Calculated properties

Task: estimate the GAM result for FeNi₂W [#123].
Answer: ΔHf 0.22 eV per atom

Q: What does LDA give for CoNiGa₂ [#123] (2:2 superlattice)?
A: The electronic density of states near the Fermi level (within about 0.4 eV) is 0.546 states/eV per atom.

Task: estimate the vdW-DF-cx result for HfFeIrAl [#216] (remark: doubtful: the gap is so narrow that the bands may be crossed or inverted).
Answer: computed band-gap energy 0.13 eV

Q: What does LDA (VWN) give for FeCoPt₆ [#225] (1:1 superlattice)?
A: The electronic density of states near the Fermi level (within about 0.4 eV) is 1.237 states/eV per atom, the degree of spin polarisation around EF is -40.34 % and the largest local spin magnetic moment μ_spin is 3.088 Bohr magnetons.

Task: estimate the LAK result for ordered Sc₀.₅In₀.₂₅Al₀.₂₅N [#6].
Answer: V/N 13.9 Å³ per atom

Q: What does r2SCAN give for Sc₃Bi₂Te [#164]?
A: The ΔHf is -1.01 eV per atom.

Q: What does rSCAN give for Sc₂Ti₂GaGe [#99] (1:1 superlattice)?
A: The reflectance R at λ = 589 nm is 50.43 %, the refractive index at 589 nm is 3.087, the Im(ñ) at 589 nm is 2.865, the refractive index at 193 nm is 1.935 and the Im(ñ) at 193 nm is 2.316.

Q: What does PET-MAD-S 1.6 (machine-learned potential) give for Rh₆IrPt [#129] (2:2 superlattice)?
A: The V/N is 14.0 Å³ per atom.

Q: What does PET-OMAD-S (machine-learned potential) give for Ti6AgAu [Pm-3] (1 + 1 superlattice)?
A: The bulk modulus is 127 GPa.

Task: estimate the HSE06 result for alpha-cristobalite GeO2 [P41212].
Answer: orientationally averaged effective hole mass (harmonic average) 2.829 m_0

Task: estimate the PET-MAD-S 1.6 (machine-learned potential) result for Ba₂PtCuBiSb [#187] (1:1 superlattice).
Answer: Hill shear modulus 23.74 GPa, VRH Young's modulus 61.93 GPa, C11 94.88 GPa, C12 50.57 GPa, C13 32.61 GPa and C33 67.42 GPa

Q: What does MACE-MPA-0 (machine-learned potential) give for Ni₄CuAgPb₂ [#25] (1:1 superlattice)?
A: The Hill shear modulus is 28.90 GPa, the VRH Young's modulus is 79.27 GPa, the largest normal-mode wavenumber at the simulation cell's Brillouin-zone center is 179.9 1/cm, the polycrystalline Poisson's ratio ν (Hill average) is 0.371, the isotropic aggregate VP is 3.530 km/s and the vt (polycrystal) is 1.597 km/s.

Task: estimate the LDA result for Tm₂PdPtSb₂ [#115] (1:1 superlattice).
Answer: net spin moment 0.51 μ_B/atom

Task: estimate the PBEsol result for HfCoPdIn [P4/nmm].
Answer: ΔHf -0.52 eV per atom

Task: estimate the SOGGA11 result for NiPdB [#125] (2:2 superlattice).
Answer: electronic density of states near the Fermi level (within about 0.4 eV) 0.619 states/eV per atom

Q: What does r2SCAN give for CoCuF₄ [#65] (1:1 superlattice)?
A: The mean Co–neighbor distance (6 nearest neighbors) is 2.026 Å.

Task: estimate the r2SCAN result for BaCaMg4Sb4 [Cmme] (2 + 2 superlattice).
Answer: mean Ca–neighbor distance (8 nearest neighbors) 3.664 Å

Q: What does optB88-vdW give for Pt₂NiGa [#139]?
A: The net spin moment is 0.09 μ_B/atom.

Q: What does MACE-MPA-0+D3(BJ) (machine-learned potential) give for ordered In₀.₅Ga₀.₅As [#156] (3:3 superlattice)?
A: The Debye temperature from elastic wave velocities is 242.2 K.

Q: What does r2SCAN give for Ta₃Rh [#223]?
A: The V/N is 17.0 Å³ per atom.

Task: estimate the RPA@r²SCAN result for VZnGa₂ [#119].
Answer: ΔHf -0.16 eV per atom

Q: What does PBEsol give for ordered Mg₀.₅Cd₀.₅Se [#12]?
A: The V/N is 21.4 Å³ per atom.

Task: estimate the r2SCAN result for HfTiZnN [P2/c] (2 + 2 superlattice).
Answer: electronic density of states near the Fermi level (within about 0.4 eV) 0.443 states/eV per atom

Q: What does HSE06 give for VPdIr4 [C2/m]?
A: The V/N is 13.8 Å³ per atom.